Computed values

With PET-MAD-S 1.6 (machine-learned potential), we obtain for potassium germanium iodide (space group Pm-3m) a lowest optical phonon at the zone centre (negative if imaginary) of -85.05 cm⁻¹.
With SevenNet-l3i5 (machine-learned potential), we obtain for the titanium yttrium nitride Ti3YN (space group Pm-3m) a lowest optical phonon at the zone centre (negative if imaginary) of 62.53 cm⁻¹.
Calculations on the ruthenium nickel silicide RuNi3Si2 (space group P-3m1) with SevenNet-0 (machine-learned potential) yield a lowest optical phonon at the zone centre (negative if imaginary) of 83.07 cm⁻¹.
Calculations on ordered W0.5Mo0.5Se3 (space group P4/mmm) with PET-OMAD-S (machine-learned potential) yield a lowest optical phonon at the zone centre (negative if imaginary) of -75.21 cm⁻¹.
With PBE, we obtain for CdHgZn2S4 (space group Cm) a lowest optical phonon at the zone centre (negative if imaginary) of 30.86 cm⁻¹.
With EAM (force field), we obtain for W6CoCu intermetallic (space group Pm-3) a lowest optical phonon at the zone centre (negative if imaginary) of 111.4 cm⁻¹.
Calculations on ordered In0.5Al0.5N (space group P4/mmm) with PBEsol yield a lowest optical phonon at the zone centre (negative if imaginary) of -110.9 cm⁻¹.
Calculations on the gold indium sulfide AuInS2 (space group P3m1) with MACE-MPA-0 (machine-learned potential) yield a lowest optical phonon at the zone centre (negative if imaginary) of 16.42 cm⁻¹.
With PBEsol, we obtain for Zr2Ga intermetallic (space group I4/mcm) a lowest optical phonon at the zone centre (negative if imaginary) of 84.28 cm⁻¹.
With SevenNet-0 (machine-learned potential), we obtain for LiPd2Sn2 intermetallic (space group P4/nmm) a lowest optical phonon at the zone centre (negative if imaginary) of -48.88 cm⁻¹.
With PBEsol, we obtain for MgZnO2 (space group Cm) (-1.5% biaxial strain in the (001) plane) a lowest optical phonon at the zone centre (negative if imaginary) of 105.2 cm⁻¹, a mean electronic relative permittivity of 3.727 and a long-wavelength refractive index (mean over directions) of 1.931.
Calculations on Al1 Bi1 In1 P1 (space group R3m) with PET-MAD-S 1.6 (machine-learned potential) yield a lowest optical phonon at the zone centre (negative if imaginary) of 54.24 cm⁻¹.
With PET-OMAD-S (machine-learned potential), we obtain for In2PAs (space group P-4m2) (+2% biaxial strain in the (110) plane, other dimensions held) a lowest optical phonon at the zone centre (negative if imaginary) of 60.91 cm⁻¹.
Calculations on double perovskite strontium gallium tantalate (space group Fm-3m) with PBEsol yield a lowest optical phonon at the zone centre (negative if imaginary) of -110.8 cm⁻¹, a mean electronic relative permittivity of 4.539, a long-wavelength refractive index (mean over directions) of 2.130 and a birefringence (extraordinary less ordinary index) of 0.000.
With PBEsol, we obtain for the lutetium aluminum zirconium oxide LuAlZr2O7 (space group Imma) a lowest optical phonon at the zone centre (negative if imaginary) of -276.8 cm⁻¹.
With non-SCC DFTB (tight binding), we obtain for alpha-cristobalite SiO2 (space group P41212) (+0.75% shear strain between [110] and [001]) a lowest optical phonon at the zone centre (negative if imaginary) of 32.00 cm⁻¹.
Calculations on cesium dichloroiodide (space group R-3m) with MACE-MPA-0 (machine-learned potential) yield a lowest optical phonon at the zone centre (negative if imaginary) of 31.77 cm⁻¹.
With MACE-MPA-0 (machine-learned potential), we obtain for HfTi2SiO8 (space group Pmm2) a lowest optical phonon at the zone centre (negative if imaginary) of -109.3 cm⁻¹.
With PBEsol, we obtain for CdZnSeTe (space group P3m1) a lowest optical phonon at the zone centre (negative if imaginary) of 34.60 cm⁻¹.
Calculations on C1 Ge7 Si8 (space group C2) with GFN1-xTB (tight binding) yield a lowest optical phonon at the zone centre (negative if imaginary) of 83.00 cm⁻¹.
With PET-MAD-S 1.6 (machine-learned potential), we obtain for N2 Si1 Sr1 (space group P4/nmm) a lowest optical phonon at the zone centre (negative if imaginary) of 150.5 cm⁻¹.
With MACE-MPA-0 (machine-learned potential), we obtain for Ag3 As1 Li3 P1 (space group P3m1) a lowest optical phonon at the zone centre (negative if imaginary) of 45.50 cm⁻¹.
With SevenNet-0 (machine-learned potential), we obtain for the calcium iron vanadium oxide Ca2FeVO6 (space group P4/mmm) a lowest optical phonon at the zone centre (negative if imaginary) of -216.6 cm⁻¹.
Calculations on the palladium platinum nickel silicide PdPt3Ni4Si8 (space group Pm) with PET-OMat-S (machine-learned potential) yield a lowest optical phonon at the zone centre (negative if imaginary) of 66.39 cm⁻¹.
Calculations on NbW3 (space group Fm-3m) with PBEsol yield a lowest optical phonon at the zone centre (negative if imaginary) of 172.4 cm⁻¹.
With PET-OMat-S (machine-learned potential), we obtain for Ag5PdSn2 intermetallic (space group Pm) a lowest optical phonon at the zone centre (negative if imaginary) of 59.59 cm⁻¹.
Calculations on TaAl12 intermetallic (space group Im-3) with SevenNet-0 (machine-learned potential) yield a lowest optical phonon at the zone centre (negative if imaginary) of 112.3 cm⁻¹.
With r2SCAN, we obtain for the lanthanum palladium silicide LaPd2Si3 (space group P6/mmm) a lowest optical phonon at the zone centre (negative if imaginary) of 36.95 cm⁻¹.
Calculations on C1 O2 Pb2 (space group I-4m2) with MACE-MPA-0+D3(BJ) (machine-learned potential) yield a lowest optical phonon at the zone centre (negative if imaginary) of 28.84 cm⁻¹.
Calculations on ordered AlTe0.25Se0.5S0.25 (space group P3m1) (at the lattice parameters of Ga4TeSe2S) with SevenNet-l3i5+D3(BJ) (machine-learned potential) yield a lowest optical phonon at the zone centre (negative if imaginary) of 21.58 cm⁻¹.
Calculations on a 2D sheet of ordered In0.5Ga0.5S with PBE+D3(BJ) yield a lowest optical phonon at the zone centre (negative if imaginary) of 53.33 cm⁻¹.
With PET-MAD-S 1.6 (machine-learned potential), we obtain for Ba8 Bi4 F1 N1 (space group C2/m) a lowest optical phonon at the zone centre (negative if imaginary) of -141.8 cm⁻¹.